Computed values

cubic rubidium potassium phosphide (RbK2P) [Fm-3m, no. 225] by r²SCAN+D3(BJ) => V/N 30.5 Å3/atom
tetragonal hafnium titanium niobium nitride (HfTiNbN3) [I4mm, no. 107], at 4.5 GPa by r²SCAN => electronic DOS in a window of about ±0.2 eV centered on the Fermi energy 0.314 states/eV per atom